Crystal  Symmetry  Case  Functional  IP [eV]
strontium nitride fluoride (Sr₂NF)  Fd-3m  (100) facet, Sr termination above NF, from the bulk band edges  HSE06  3.0
CaCTeO₅ (011)  Pbca  Ca termination above CaTeO, from the bulk band edges  r2SCAN  5.7
Ca₃Fe₄V₆O₂₄ (010)  P-1  O termination above FeO₂, from the bulk band edges  HSE06  8.0
Y-211 (BaY₂CuO₅)  Pnma  (011) facet, Cu termination above 2 O, from the bulk band edges  r2SCAN  4.7